Simulation summary

When Ag5Ge in Amm2 (on the lattice of Ag5Si) is calculated with r²SCAN, the nearest-neighbor distance averaged over all atoms is 2.854 Å and the Ge-site bond length averaged over the 12 nearest neighbours is 2.881 Å.

When the V-Nb-Co compound VNbCo6 in P-6m2 (in the VCrCo6 lattice) is calculated with GGA-PBEsol, the nearest-neighbor distance averaged over all atoms is 2.382 Å and the Nb-site bond length averaged over the 12 nearest neighbours is 2.458 Å.

When InAl2Sb3 (indium aluminum antimonide) in Imm2 (+2.25% shear, axes [010] and [100]) is calculated with r²SCAN, the nearest-neighbor distance averaged over all atoms is 2.698 Å, the shortest bond length from Sb to its first coordination sphere is 2.672 Å and the longest Sb bond length in the first coordination shell is 2.837 Å.

We ran r2SCAN+rVV10 on PbMgSe2 (lead magnesium selenide) in Pmmn (+3% shear, axes [010] and [100]) and found that its nearest-neighbor distance averaged over all atoms is 2.679 Å, its shortest bond length from Mg to its first coordination sphere is 2.566 Å and its longest Mg bond length in the first coordination shell is 2.591 Å.

When the Mg-Gd-Pt compound Mg2GdPt9 in R-3m (in the Mg2GdNi9 lattice) is calculated with GGA-PBEsol, the nearest-neighbor distance averaged over all atoms is 2.455 Å and the Pt-site bond distance averaged over the first neighbor shell is 2.409 Å.

We ran r²SCAN on B20 CoSi in P213 (+3% biaxial strain in the (110) plane, other dimensions held) and found that its nearest-neighbor distance averaged over all atoms is 2.321 Å, its shortest bond length from Co to its first coordination sphere is 2.309 Å and its longest Co bond length in the first coordination shell is 2.780 Å.

We ran GGA-PBEsol on LuSnO (lutetium tin oxide) in P4/nmm (in the GdSnO lattice) and found that its nearest-neighbor distance averaged over all atoms is 2.499 Å and its Lu-site bond length averaged over the 4 nearest neighbours is 2.217 Å.

We ran GGA-PBEsol on PbCd3SeTe3 in P3m1 (in the Cd3HgSeTe3 lattice) and found that its nearest-neighbor distance averaged over all atoms is 2.733 Å and its Pb-site bond length averaged over the 4 nearest neighbours is 3.028 Å.

When SrCaMgSi7 in P-4m2 (on the lattice of SrCaMgGa7) is calculated with r²SCAN, the nearest-neighbor distance averaged over all atoms is 2.667 Å and the Si-site bond distance averaged over the first neighbor shell is 2.567 Å.

When Bi2Si3O9 in P63/m (+1.5% (10-10) biaxial strain, out-of-plane dimension fixed) is calculated with r²SCAN, the nearest-neighbor distance averaged over all atoms is 1.698 Å, the shortest bond length from Bi to its first coordination sphere is 2.149 Å and the longest Bi bond length in the first coordination shell is 2.160 Å.

When Al2Ga2NAs3 in P-4m2 (+2.25% (001) biaxial strain, out-of-plane dimension fixed) is calculated with r²SCAN, the nearest-neighbor distance averaged over all atoms is 2.338 Å, the shortest bond length from As to its first coordination sphere is 2.440 Å and the longest As bond length in the first coordination shell is 2.452 Å.

When CaMgMo2N6 (calcium magnesium molybdenum nitride) in P1 (+2% (010) biaxial strain, out-of-plane dimension fixed) is calculated with r²SCAN, the nearest-neighbor distance averaged over all atoms is 1.830 Å, the shortest bond length from Ca to its first coordination sphere is 2.415 Å and the longest Ca bond length in the first coordination shell is 2.629 Å.

We ran GGA-PBEsol on a freestanding sheet of MgSnSSe (ε_biax = +1.5% in plane) and found that its nearest-neighbor distance averaged over all atoms is 2.561 Å, its vertical distance between the top and bottom atoms is 4.661 Å, its shortest bond length from Se to its first coordination sphere is 2.759 Å and its longest Se bond length in the first coordination shell is 2.759 Å.

When ZrV3O6 (zirconium vanadium oxide) in R-3 (in the ZrNb3O6 lattice) is calculated with HSE, the nearest-neighbor distance averaged over all atoms is 2.000 Å and the V-site bond length averaged over the 5 nearest neighbours is 2.048 Å.

We ran r²SCAN on CoSbTe in Pmn21 (on the lattice of IrSbTe) and found that its nearest-neighbor distance averaged over all atoms is 2.625 Å and its Co-site bond length averaged over the 6 nearest neighbours is 2.648 Å.

When Mn6SSe4Te in P3m1 (on the lattice of Zn6SSe4Te) is calculated with GGA-PBEsol, the nearest-neighbor distance averaged over all atoms is 2.428 Å and the Mn-site bond length averaged over the 4 nearest neighbours is 2.461 Å.

When MgCd3Zn2S6 (magnesium cadmium zinc sulfide) in P3m1 (-3% (11-20) biaxial strain, out-of-plane dimension fixed) is calculated with HSE, the nearest-neighbor distance averaged over all atoms is 2.392 Å, the shortest bond length from Cd to its first coordination sphere is 2.468 Å and the longest Cd bond length in the first coordination shell is 2.492 Å.

When Zn5Pb2S5Se2 in R3m (in the Cd2Zn5S5Se2 lattice) is calculated with r²SCAN, the nearest-neighbor distance averaged over all atoms is 2.359 Å and the Pb-site bond length averaged over the 4 nearest neighbours is 2.737 Å.

When HfTaNb2S8 in C2/m (+3% biaxial strain in the (100) plane, other dimensions held) is calculated with r2SCAN+D3(BJ), the nearest-neighbor distance averaged over all atoms is 2.485 Å, the shortest bond length from S to its first coordination sphere is 2.436 Å and the longest S bond length in the first coordination shell is 2.585 Å.

We ran HSE on corundum-type Ga2O3 (+1.5% shear, axes [0001] and [11-20]) and found that its nearest-neighbor distance averaged over all atoms is 1.923 Å, its shortest bond length from O to its first coordination sphere is 1.920 Å and its longest O bond length in the first coordination shell is 2.099 Å.

We ran HSE on ordered Mg0.4Cd0.6S0.8Se0.2 in Imm2 (in the Mg2Zn3S4Se lattice) and found that its nearest-neighbor distance averaged over all atoms is 2.379 Å and its Cd-site bond length averaged over the 4 nearest neighbours is 2.446 Å.

When ScCo3B2 (scandium cobalt boride) in P6/mmm (+0.75% shear, axes [11-20] and [0001]) is calculated with r²SCAN, the nearest-neighbor distance averaged over all atoms is 2.156 Å, the shortest bond length from Co to its first coordination sphere is 2.022 Å and the longest Co bond length in the first coordination shell is 2.035 Å.

When ordered GeSe0.5Te0.5 in P21/m (+2.25% shear, axes [100] and [010]) is calculated with r2SCAN+rVV10, the nearest-neighbor distance averaged over all atoms is 2.623 Å, the shortest bond length from Ge to its first coordination sphere is 2.547 Å and the longest Ge bond length in the first coordination shell is 3.424 Å.

We ran r²SCAN on VW2Si6 in Immm (+1.6% uniaxial strain along [100], other dimensions held) and found that its nearest-neighbor distance averaged over all atoms is 2.567 Å, its shortest bond length from V to its first coordination sphere is 2.572 Å and its longest V bond length in the first coordination shell is 2.580 Å.

When ordered Cd0.5Hg0.5Te0.75S0.25 in P1 (uniaxial strain ∥ [001]: -3%, transverse dimensions constant) is calculated with HSE, the nearest-neighbor distance averaged over all atoms is 2.652 Å, the shortest bond length from Te to its first coordination sphere is 2.787 Å and the longest Te bond length in the first coordination shell is 2.826 Å.

We ran r²SCAN on the Hf-Ga compound Hf5Ga3 in P63/mcm (in the Y5Ga3 lattice) and found that its nearest-neighbor distance averaged over all atoms is 2.991 Å and its Hf-site bond distance averaged over the first neighbor shell is 3.103 Å.

We ran GGA-PBEsol on MgSiO3 in Pbca (+4.5% shear strain between [010] and [001]) and found that its nearest-neighbor distance averaged over all atoms is 1.697 Å, its shortest bond length from Si to its first coordination sphere is 1.593 Å and its longest Si bond length in the first coordination shell is 1.692 Å.

We ran HSE06+D3 on XeF2 in I4/mmm (uniaxial strain ∥ [001]: +1.5%, transverse dimensions constant) and found that its nearest-neighbor distance averaged over all atoms is 1.995 Å, its shortest bond length from F to its first coordination sphere is 1.995 Å and its longest F bond length in the first coordination shell is 1.995 Å.

When rutile SnO2 in P42/mnm (+1.5% shear strain between [110] and [001]) is calculated with HSE, the nearest-neighbor distance averaged over all atoms is 2.057 Å, the shortest bond length from Sn to its first coordination sphere is 2.053 Å and the longest Sn bond length in the first coordination shell is 2.071 Å.

When ordered Tl2Si0.5Ge0.5S5 in P1 (in the In4SiGeS10 lattice) is calculated with r²SCAN, the nearest-neighbor distance averaged over all atoms is 2.272 Å and the Tl-site bond length averaged over the 4 nearest neighbours is 2.610 Å.

When BiTl4Hg4Cs4Sb3 in R3m (in the Cs4Na4Tl4BiSb3 lattice) is calculated with GGA-PBEsol, the nearest-neighbor distance averaged over all atoms is 3.207 Å and the Hg-site bond distance averaged over the first neighbor shell is 3.198 Å.

We ran r²SCAN on the Ti-Pt compound Ti3Pt in Pm-3n (+2.25% shear, axes [110] and [001]) and found that its nearest-neighbor distance averaged over all atoms is 2.581 Å, its shortest bond length from Ti to its first coordination sphere is 2.513 Å and its longest Ti bond length in the first coordination shell is 3.103 Å.